Within r2SCAN meta-GGA, CoPt3 (Pm-3m) is found to have a proportion of the positive part of the thermal expansion coefficient α at 300 K cancelled by phonons with Grüneisen parameter γ < 0, from the r2SCAN functional of 0.00 % and an orientationally averaged coefficient of linear thermal expansion αL at 300 K from fully quasiharmonic r²SCAN calculations of 10.2 ppm/K.

Within r2SCAN meta-GGA, the (110) face of CrPd (Cmcm) is found to have a γ_surf of 1.61 J/m^2.

Within r2SCAN meta-GGA, TiMo₂C₂ (Cmcm) is found to have a formation energy from the elements of -0.34 eV atom⁻¹.

Within r2SCAN meta-GGA, the (0001) face of MgB₂O₄ (R-3) is found to have an ionisation energy of 6.17 eV.

AgHg₃ (P-6m2) was studied in r2SCAN, from the Fermi surface, where its average plasma frequency ωp equals 6.46 eV.

VSi₂ (Ccce) was studied in r2SCAN meta-GGA, where its electrical resistivity of a square nanowire 8 nm wide at 300 K (r2SCAN) equals 49.6 μΩ·cm.

Within r2SCAN meta-GGA, Zr₁₃Tc₂ (I4/m) is found to have a mass density of 7.02 g/cc, a decomposition energy ΔEd (compound minus competing phases) of 47 meV/atom, an atomisation energy per atom of 5.85 eV atom⁻¹ and a Fermi-level density of states of 1.19 per eV per atom.

PdUS₂ (P2₁/c) was studied in r2SCAN meta-GGA, where its formation energy from the elements equals -1.34 eV atom⁻¹.

Within revTPSS, TiV2Mo6 (P-31m) is found to have a volume of 14.9 A^3/atom.

Within Boltzmann equation in PET-MAD, on a structure that the potential relaxed and DFT didn't, CaBeO₂ (P3₁21) (temperature: 300) is found to have a mean LTC at 300 K (phonon Boltzmann equation, machine-learned force field) of 8.39 W/m·K, a phonon thermal conductivity in the direction of highest conductivity at 300 K from Boltzmann transport calculations with an ML potential of 9.35 W/m·K, a lowest directional lattice thermal conductivity at 300 K from the Boltzmann transport equation with a machine-learning interatomic potential of 7.91 W/m·K, a κL,max/κL,min at 300 K (MLIP, BTE) of 1.18, an isotropic average of κl at 300 K in the absence of isotopic disorder (MLFF-based Boltzmann transport calculation) of 8.47 W/m·K and a mean relative phonon linewidth at 300 K (BTE, machine-learning potential) of 1.88 %.

Within r2SCAN meta-GGA, YCuTe₂ (P3m1) (carriers: holes, per-atom: 0.1) is found to have a superconducting Tc at 0.1 holes/atom (r2SCAN) of 0.0 K, an anisotropic Tc at a doping of 0.1 holes per atom (r2SCAN) of 0.0 K, a r2SCAN electron-phonon coupling constant λ at a doping of 0.1 holes per atom of 0.17 and an ω_log (r2SCAN, 0.1 holes/atom) of 9.8 meV.

Within DFT (PBEsol), Li12Ca2La2Te3 (P4/nmm) is found to have a bulk modulus of 23 GPa.

VOF (I4/m) (temperature: 300) was studied in Boltzmann equation in r2SCAN+U, where its mode-averaged phonon linewidth normalized by frequency at 300 K in r2SCAN with a Hubbard U correction equals 1.1 % and its proportion of κ_lat due to intermode phonon tunnelling at 300 K (Boltzmann transport, r²SCAN+U) equals 1.87 %.

Within r2SCAN+rVV10, CaHgO₂ (R-3m) is found to have a formation energy from the elements of -1.96 eV atom⁻¹.

Within r2SCAN meta-GGA, the (10-17) face of CaLa₃Rh₈ (R3m) is found to have a γ_surf of 1.61 J/m^2.

CuAl₃Se (P-3m1) was studied in r2SCAN meta-GGA, where its formation energy from the elements equals -0.34 eV atom⁻¹.

Within r2SCAN+U, CuGeO₃ (R-3) is found to have a mass density of 3.58 g/cc and a decomposition energy ΔEd (compound minus competing phases) of 42 meV/atom. When CuGeO3 (Pmma) is measured, the density is 5.11 g/cm³.

Mg₃Sn₆As₈ (P4₃32) was studied in r2SCAN+rVV10, where its bulk modulus equals 39 GPa.

Within a thermal average over PBEsol's bands (fitted to HSE06's), InSiSe₃ (R-3) (carriers: electrons) is found to have an electron conductivity effective mass (HSE06) of 0.163 m_0.

ordered Zr₀.₅Ti₀.₅Ta₂O₄N₂ (P-1) was studied in r2SCANh, where its formation energy from the elements equals -2.61 eV atom⁻¹.

ordered SiTe₀.₅S₁.₅ (C2) was studied in r2SCAN+rVV10, where its formation energy from the elements equals -0.55 eV atom⁻¹.

Within r2SCAN meta-GGA, the (110) face of LiRhGeO₄ (Imma) is found to have a γ_surf of 1.30 J/m^2.

The (10-11) face of La₉Al₅S₂₁ (R3) was studied in r2SCAN meta-GGA, where its γ_surf equals 0.71 J/m^2.

Within r2SCAN+rVV10, ordered Hg₀.₅Cd₀.₅Se (P-4m2) is found to have a volume of 28.7 A^3/atom.